* Y5Mg4Hf (P4/mmm): r2SCAN shear modulus 27.0 GPa, Young modulus 68.0 GPa, Poisson's coefficient ν 0.26, density 4.34 g/cm^3, bulk modulus −V(∂P/∂V) 47.0 GPa, A^U 3.3
* NaPtPaSe3 (Cmcm): r2SCAN nearest-neighbour bond length d(Pt–Se) 2.52 Å, nearest-neighbour bond length d(Pa–Se) 2.85 Å, nearest-neighbour bond length d(Na–Se) 3.10 Å
* Y3Pd2Ga7 (Cmmm, #65): r2SCAN Y 4d electron count per atom (filled states) 2.1, Y 4d-band center vs. E_F (occupied states) -2.36 eV, Pd 4d electron count per atom (filled states) 9.2, Pd 4d-band center vs. E_F (occupied states) -3.84 eV, Ga 4s electron count per atom (filled states) 1.1, Ga 4s-band center vs. E_F (occupied states) -6.51 eV
* Ba5La3Se8 (R-3m, #166): r2SCAN+rVV10 calculated E_g 0.00 eV
* CoPd12Cu3 (P4/mmm, #123): r2SCAN magnetic moment 0.27 μB per atom
* Na4Sc3RuO8 (R-3m, #166): r2SCAN CBM effective mass 11.00 m_e
* SrAg2GeO4 (I222, #23): r2SCAN (remark: elastically unstable) density 6.22 g/cm^3
* W3Ga (Pm-3n): r2SCAN calculated E_g 0.00 eV
* La2InBi5 (Cmmm): r2SCAN+rVV10 average partial charge on lanthanum by Bader partitioning 1.44 e, average partial charge on indium by Bader partitioning -0.07 e, average partial charge on bismuth by Bader partitioning -0.56 e
* Tl2MgO4 (Imma, #74): r2SCAN Tl 6s electron count per atom (filled states) 0.8, mean energy of the filled thallium 6s states measured from the valence band edge -5.21 eV, Tl 6p electron count per atom (filled states) 0.8, mean energy of the filled thallium 6p states measured from the valence band edge -2.83 eV, O 2p electron count per atom (filled states) 5.1, mean energy of the filled oxygen 2p states measured from the valence band edge -2.06 eV
* TlNbH2Cl8 (P-1, #2): HSE06 calculated E_g 3.04 eV
* HfZrCSe (P-3m1, #164): r2SCAN absorption cross section per unit volume of a small sphere in water from 400 to 700 nm 21 μm²/μm³, absorption cross section per unit volume of a small sphere in water from 700 to 1350 nm 5.5 μm²/μm³